Simulation summary

| crystal | symmetry | case | method | result |
|---|---|---|---|---|
| Pt2GeTe | P3m1 | - | r2SCAN | heat of formation -0.26 eV per atom |
| YOI | P4/nmm | - | r2SCAN+D4 | volumetric mass density 5.36 g/cm3; E_hull (compound itself excluded from the hull) -113 meV per atom |
| TiNb4Sn2Si | I4/mcm | interstitial He | PBEsol | interstitial helium binding energy -2.72 eV; relaxation volume of one He interstitial 5.6 Å3; change in total magnetic moment of the cell on adding one He atom 0.00 μ_B |
| tetragonal BiPO4 | I4_1/a | - | r2SCAN | theoretical smallest direct gap 4.27 eV |